First-principles data

MACE-MPA-0 (machine-learned potential) run on monoclinic TiZnCd2In3 (space group C2/m, no. 12) finished: energy of formation = -0.01 eV/atom
GGA-PBEsol run on orthorhombic Hf2MnNi2 (space group Immm, no. 71) finished: net moment = 0.46 μB/atom
r²SCAN run on orthorhombic Al4NAs3 (space group Amm2, no. 38), at 4 GPa finished: longest distance from Al to its first shell of neighbours = 2.330 Å, change in volume = -4.122 %
r²SCAN run on trigonal Sr3MgV2O9 (space group P-3m1, no. 164) finished: largest spin moment on one atom = 0.000 μB
PET-OMat-S (machine-learned potential) run on tetragonal MoCu2Al (space group P4/mmm, no. 123) finished: elastic constant C44 = 132.1 GPa, Poisson's ratio (Hill average) = 0.306, longitudinal speed of sound in a polycrystal = 5.795 km/s, transverse speed of sound in a polycrystal = 3.063 km/s, elastic Debye temperature = 429.9 K
HSE run on monoclinic ordered In0.6Al0.4P0.2Sb0.8 (space group C2, no. 5), (001) plane strained biaxially by -1.5% finished: calculated smallest direct gap = 1.262 eV, hole mass (harmonic mean over directions) = 0.163 m_e, energy relative to the unstrained cell = 4.155 meV/atom, mean in-plane stress, positive in tension = -1.479 GPa
HSE12 run on triclinic Li2SnI4 (space group P1, no. 1), P1 atomic arrangement with 38% mixed pairs finished: calculated band gap = 2.40 eV
SOGGA run on tetragonal TaRuCoGa (space group P-42m, no. 111) finished: density of states within about 0.4 eV of the Fermi level = 0.514 states/eV per atom, spin polarisation near the Fermi level = 20.21 %, largest spin moment on one atom = 0.914 μB
r²SCAN run on CsRbBi3 (space group Fmmm) finished: volume = 47.8 Å³/atom
DFT-LDA run on C6H14Se5 (space group C2), at 3 GPa finished: mean electron mass = 0.88 m_e
r²SCAN run on orthorhombic Bi2TeO6 (space group Cmce, no. 64), ε_[010] = +2%, uniaxial finished: longest distance from Te to its first shell of neighbours = 1.956 Å, mean transverse strain = -0.404 %
MACE-MPA-0 (machine-learned potential) run on hexagonal RuCo5Cu2 (space group P-6m2, no. 187) finished: shear modulus (Hill average) = 79.69 GPa, Young's modulus (Hill average) = 210.2 GPa, elastic constant C11 = 318.1 GPa, elastic constant C12 = 163.5 GPa, elastic constant C13 = 109.0 GPa, elastic constant C33 = 345.0 GPa